Computed values

Task: estimate the r2SCAN meta-GGA result for KIn₃Cr₂O₈(OH)₆ in R3̄m.
Answer: energy above hull 0.0 meV/atom, cohesive energy 4.28 eV/atom and density 3.82 g/cm³

Task: estimate the r2SCAN meta-GGA result for wurtzite-stannite copper zinc silicon selenide.
Answer: elastic constant (C11) 112 GPa, elastic constant (C12) 53.2 GPa, elastic constant (C13) 40.5 GPa, elastic constant (C22) 112 GPa, elastic constant (C23) 41.7 GPa and elastic constant (C33) 144 GPa

Task: estimate the r2SCAN+rVV10 result for CsErZnSe₃ in Cmcm (at 300 K).
Answer: lattice thermal conductivity (a) 2.7 W/(m K), lattice thermal conductivity (b) 0.71 W/(m K) and lattice thermal conductivity (c) 1.5 W/(m K)

Q: What does r2SCAN meta-GGA give for BiMg₂InO₆ in R3?
A: The electron Frohlich coupling is 1.16, the electron polaron binding is 79 meV, the electron polaron mass is 0.44 m_e and the mean longitudinal polar phonon is 68 meV.

Q: What does r2SCAN meta-GGA give for CsCl-type TmCd in Pm3̄m?
A: The highest phonon energy is 16 meV.

Task: estimate the r2SCAN meta-GGA result for Li₂(BH₄)(NH₂) in R3̄.
Answer: highest polar longitudinal frequency 3490 cm-1

Q: What does r2SCAN+U give for barium cobalt niobate (Ba₃CoNb₂O₉) in P3̄m1 (at 600 K)?
A: The lattice thermal conductivity (a) is 2.8 W/(m K), the lattice thermal conductivity (b) is 2.8 W/(m K) and the lattice thermal conductivity (c) is 2.4 W/(m K).

Q: What does r2SCAN+rVV10 give for BiSiTe₃ in R3̄ (at 300 K)?
A: The median speed (heat carriers along the best direction) is 1.2 km/s and the median lifetime (heat carriers along the best direction) is 26 ps.

Task: estimate the r2SCAN meta-GGA result for Mn₃ZnC in Pm3̄m.
Answer: highest phonon frequency 661 cm-1, mean phonon frequency 269 cm-1, Debye temperature of the mean phonon frequency 515 K, widest phonon gap 247 cm-1, zero point energy 50.0 meV/atom and isochoric specific heat at 298 K 0.434 J/(g K)

Task: estimate the r2SCAN meta-GGA result for Ba2Mg2CuP3 in P63/mmc.
Answer: strongest infrared line 303 cm-1, strongest infrared line's intensity 1515 km/mol, total infrared intensity 3811 km/mol and highest polar longitudinal frequency 368 cm-1

Q: What does r2SCAN meta-GGA give for SrNb₄O₁₁ in P6₃22?
A: The energy of formation is -3.0 eV/atom.

Q: What does r2SCAN meta-GGA give for GaAlO3 in Pna21?
A: The largest Pockels coefficient is 0.88 pm/V, the largest n3r is 5.62 pm/V and the largest n3r over the permittivity along the field is 0.39 pm/V.

Task: estimate the r2SCAN + SOC result for valence-band holes in niobium dioxide fluoride (NbO₂F) in Ima2.
Answer: Seebeck coefficient at 300 K (doping 1e+18 per cm³) 740 μV/K, Seebeck coefficient at 300 K (doping 1e+19 per cm³) 542 μV/K, Seebeck coefficient at 300 K (doping 1e+20 per cm³) 344 μV/K and Seebeck coefficient at 300 K (doping 1e+21 per cm³) 151 μV/K

Task: estimate the r2SCAN meta-GGA result for LaScTeO₆ in P3̄1c (at 300 K).
Answer: frequency below which heat is carried in 100 nm grains (50%) 72 cm-1 and frequency below which heat is carried in 100 nm grains (90%) 305 cm-1

Q: What does HSE06 + SOC give for electrons in the conduction band of Sr₃BN₃ in P4/mmm?
A: The Seebeck coefficient at 900 K (doping 1e+18 per cm³) is -505 μV/K, the Seebeck coefficient at 900 K (doping 1e+19 per cm³) is -310 μV/K and the Seebeck coefficient at 900 K (doping 1e+20 per cm³) is -136 μV/K.

Task: estimate the r2SCAN meta-GGA result for suanite (dimagnesium diborate).
Answer: energy above hull 0.0 meV/atom, cohesive energy 6.18 eV/atom and density 2.92 g/cm³
In the lab, it shows a density of 2.91 g/cm³ (suanite, calculated from X-ray cell).

Q: What does r2SCAN+rVV10 and r2SCAN give for Sn₃GeS₄ in Pm?
A: The strongest infrared line is 173 cm-1, the strongest infrared line's intensity is 1779 km/mol, the total infrared intensity is 5518 km/mol and the highest polar longitudinal frequency is 314 cm-1.

Task: estimate the r2SCAN meta-GGA result for Y5Ge4 in Cmce (at 600 K).
Answer: frequency below which heat is carried (50%) 50 cm-1 and frequency below which heat is carried (90%) 132 cm-1

Q: What does r2SCAN+U give for CsCrP₂O₇ in P2₁/c (at 600 K)?
A: The median free path (heat carriers) is 2.0 nm, the median speed (heat carriers) is 1.9 km/s and the median lifetime (heat carriers) is 1.6 ps.

Q: What does r2SCAN meta-GGA give for dilithium peroxide (Li₂O₂) in C2/m?
A: The strongest Raman line is 879 cm-1, the strongest Raman line percent of area is 77, the strongest Raman line efficiency is 540 ×10⁻⁹ per cm per sr, the total Raman efficiency is 690 ×10⁻⁹ per cm per sr and the mean electronic permittivity is 2.68.

Task: estimate the r2SCAN meta-GGA result for CuBS₂ in I4̄2d.
Answer: refractive indices for light polarised (across c) 2.806 and refractive indices for light polarised (along c) 2.758

Task: estimate the r2SCAN meta-GGA result for Ba3SrTa2O9 in P63/m.
Answer: strongest Raman line 79 cm-1, strongest Raman line percent of area 21, strongest Raman line efficiency 86 ×10⁻⁹ per cm per sr, total Raman efficiency 410 ×10⁻⁹ per cm per sr and mean electronic permittivity 3.71

Q: What does r2SCAN+rVV10 and PBEsol+U give for AgMnInTe₃ in Cm?
A: The static permittivity is 12.

Task: estimate the r2SCAN+U result for K₂UCl₆ in P1̄.
Answer: vibrational free energy (50 K) 22 meV/atom, vibrational free energy (100 K) 14 meV/atom, vibrational free energy (200 K) -14 meV/atom, vibrational free energy (298 K) -53 meV/atom, vibrational free energy (600 K) -218 meV/atom and vibrational free energy (1000 K) -496 meV/atom